DFT results

Task: estimate the DFT-LDA result for a (110) slab of chalcopyrite CuGaSe$_2$ (slab thickness = 7.9 Å) (remark: doubtful: it includes the strain energy of another functional's geometry).
Answer: surface energy 0.65 J/m2

Q: What does revTPSS give for the (100) surface of Sr2MgSb2 (space group Cmc21) (9.5 Å film)?
A: The electron affinity is 2.88 eV.

Task: estimate the MACE-MPA-0 (machine-learned potential) result for a neutral Si vacancy (site 1 of 2) in Ba2ZnSi3 (space group Fmmm) (24-atom cell, from the pure elements).
Answer: defect formation energy 1.53 eV

Q: What does GGA-PBEsol give for Ti$_8$C$_3$P$_2$N$_3$ (space group P$\bar{3}$m1)?
A: The density of states within about 0.4 eV of the Fermi level is 0.340 states/eV per atom, the shear modulus (Hill average) is 161.0 GPa, the Young's modulus (Hill average) is 394.6 GPa, the elastic constant C11 is 414.4 GPa, the elastic constant C12 is 132.6 GPa and the elastic constant C13 is 156.3 GPa.

Q: What does GGA-PBEsol give for a (100) slab of Sc$_4$SiTe$_3$ (space group I4/mmm) (slab thickness = 14.2 Å)?
A: The work function is 3.53 eV.

Task: estimate the HSE12 result for Fe$_4$Pd$_5$ (space group I4/mmm).
Answer: computed band gap 0.00 eV

Q: What does SevenNet-l3i5 (machine-learned potential) give for Sr$_4$O$_2$TeSe (space group Amm2)?
A: The volume is 27.5 Å³/atom.

Task: estimate the GGA-PBEsol result for a (100) slab of Cd$_4$FeOSe$_4$ (space group I$\bar{4}$) (slab thickness = 9.1 Å).
Answer: net moment 0.40 μB/atom

Q: What does PET-OMat-S (machine-learned potential) give for FeCoNi$_6$B$_4$ (space group Amm2)?
A: The energy of formation is -0.25 eV/atom.

Q: What does HSE give for Mo5Al3 (space group C2/c)?
A: The density of states within about 0.4 eV of the Fermi level is 0.435 states/eV per atom.

Task: estimate the r2SCAN+D3(BJ) result for a (10$\bar{1}$1) slab of 4H hexagonal Ag (slab thickness = 9.0 Å).
Answer: surface energy 1.37 J/m2
Experiment gives Ag (Fm-3m) a mean surface energy of 1.14 J/m² (crystal-vapour).

Task: estimate the r2SCAN+D3(BJ) result for Zn$_3$Mo$_2$O$_9$ (space group P2$_1$/m).
Answer: energy of formation -1.92 eV/atom

Task: estimate the GGA-PBEsol result for Y$_4$PdCu$_2$Zn (space group R$\bar{3}$m).
Answer: volume 20.7 Å³/atom

Q: What does r²SCAN give for a neutral Ge monovacancy (site 3 of 4) in SnGe$_4$ (space group C2/m) (supercell of 30 atoms, under tin-rich conditions)?
A: The defect formation energy is 2.39 eV.

Q: What does r2SCAN+SOC give for a (10$\bar{1}$0) slab of HfMo$_2$N$_3$ (space group P6$_3$22) (slab thickness = 13.0 Å)?
A: The density of states within about 0.2 eV of the Fermi level is 0.348 states/eV per atom.

Q: What does HSE give for the (10-10) surface of CoPtCu4 (space group P-3m1) (4.5 Å film) (remark: doubtful: it includes the strain energy of another functional's geometry)?
A: The surface energy is 1.62 J/m2.